With PET-OMAD-S (machine-learned potential), we obtain for monoclinic AlGaO3 (space group C2/m) a bulk modulus of 172 GPa.

Calculations on pyrite-type silica with PBEsol yield a bulk modulus of 331 GPa. When SiO2 (amorphous, fused silica) is measured, the bulk modulus is 37 GPa (298 K, adiabatic).

Calculations on CuMg2AlS4 (space group I-4) with PET-OMAD-S (machine-learned potential) yield a bulk modulus of 69 GPa.

With PBEsol, we obtain for HfZrO (space group P3m1) a bulk modulus of 182 GPa.

Calculations on TiV2Mo (space group F-43m) with PET-OMat-S (machine-learned potential) yield a bulk modulus of 160 GPa.

With PBEsol, we obtain for HfPd2Cu (space group P4/mmm) a bulk modulus of 182 GPa.

Calculations on BaIr2Sn2 (space group I4/mmm) with PBEsol yield a bulk modulus of 83 GPa.

With r²SCAN+D3(BJ), we obtain for Mo2Se3Te (space group P-6m2) a bulk modulus of 49 GPa.

Calculations on Ti3Ag2NiGaAl2 (space group Amm2) with SevenNet-0 (machine-learned potential) (remark: doubtful: it relaxed to a cell whose proportions differ from the given one's by over 8%) yield a bulk modulus of 119 GPa.

With optB88-vdW, we obtain for HfSeH2 (space group R-3m) a bulk modulus of 58 GPa.

Calculations on Ca4In (space group I4/m) with PBEsol yield a bulk modulus of 23 GPa.

Calculations on InAlBAs3 (space group Cm) with PET-OMAD-S (machine-learned potential) yield a bulk modulus of 75 GPa.